Calculated properties

Formula; Symmetry; Theory; Energy offset between the first and second valence bands [eV]
indium aluminum selenide InAlSe2; No. 2; r2SCAN+rVV10; 0.99
strontium lead sulfide Sr2PbS3; No. 71; r2SCAN+rVV10; 0.89
RbInP2Se7; C2; r2SCAN+rVV10; 0.27
LiNdOSe; No. 129; r²SCAN; 0.00
Nb2SeSBr2; No. 44; r²SCAN; 0.48
YAg(SO4)2; No. 11; r²SCAN; 0.00
RuSbAs; Pmn21; r²SCAN; 0.55
silver indium hafnium telluride AgInHfTe3; No. 63; r2SCAN+rVV10; 0.04
ZnIn2Se3S; No. 1; r2SCAN+rVV10; 0.01
thallium cadmium chloride Tl6CdCl8; No. 225; r2SCAN+rVV10; 0.00
cesium silver scandium fluoride Cs2AgScF6; No. 225; r²SCAN; 0.00
NaInBr2; Fd-3m; r2SCAN+rVV10; 0.00
potassium yttrium zinc selenide KYZnSe3; No. 63; r2SCAN+rVV10; 0.01
strontium lutetium sulfide SrLu2S4; No. 62; r²SCAN; 0.07
potassium rhodium beryllium hydride KRhBeH6; No. 149; r²SCAN; 0.00
rubidium yttrium silver selenide RbY2AgSe4; No. 63; r2SCAN+rVV10; 0.08
barium lanthanum tantalum oxide Ba3LaTa3O12; No. 160; r²SCAN; 0.00
C18H13Br2Cl; No. 5; r2SCAN+rVV10; 0.01
calcium gold phosphide Ca2AuP; No. 166; r2SCAN+rVV10; 0.00
francium fluoride FrF3; No. 19; r²SCAN; 0.00
BaCu2Se2; Pnma; r²SCAN; 0.15
Ag3NbS4; P-43m; r2SCAN+rVV10; 0.00
barium thorium zirconium oxide Ba3ThZr2O9; No. 164; r²SCAN; 0.03
thallium terbium bismuth selenide Tl3TbBi2Se6; No. 12; r2SCAN+rVV10; 0.76